First-principles data

Si₂Ta₂TiZr [I4mm] by r2SCAN meta-GGA (remark: doubtful: the cell and its end members may not have kept one structure) → alloy formation enthalpy from the I4/mmm parent compounds ZrTaSi and TiTaSi 16.71 meV atom⁻¹